Simulation summary

Formula	Symmetry	Theory	Result
CaAuO2	C2/m	r2SCAN	distance between the nearest gold and oxygen atoms 2.02 Å; distance between the nearest calcium and oxygen atoms 2.45 Å
Ba4GaSi3	Pmm2	r2SCAN	first-neighbor distance r(Si–Si) 2.52 Å; distance between the nearest gallium and silicon atoms 2.56 Å; distance between the nearest barium and silicon atoms 3.42 Å; distance between the nearest barium and gallium atoms 3.44 Å
NaHg5	Cmmm	r2SCAN	first-neighbor distance r(Hg–Hg) 3.01 Å; distance between the nearest sodium and mercury atoms 3.17 Å
Sr2Cu2Ga3	C2/m	r2SCAN	distance between the nearest copper and gallium atoms 2.48 Å; distance between the nearest strontium and copper atoms 3.10 Å
CsLuZnS3	Cmcm	r²SCAN+rVV10	distance between the nearest zinc and sulfur atoms 2.29 Å; distance between the nearest lutetium and sulfur atoms 2.69 Å; distance between the nearest cesium and sulfur atoms 3.49 Å
Rb3LaCl6	R-3	r²SCAN+rVV10	distance between the nearest lanthanum and chlorine atoms 2.78 Å; distance between the nearest rubidium and chlorine atoms 3.20 Å
Tl3Pb2NpTe6	C2/m	r²SCAN+rVV10	distance between the nearest neptunium and tellurium atoms 3.05 Å; distance between the nearest lead and tellurium atoms 3.23 Å; distance between the nearest thallium and tellurium atoms 3.32 Å
Rb3SrHg2F9	P-3m1	r2SCAN	distance between the nearest mercury and fluorine atoms 2.26 Å; distance between the nearest strontium and fluorine atoms 2.36 Å; distance between the nearest rubidium and fluorine atoms 2.99 Å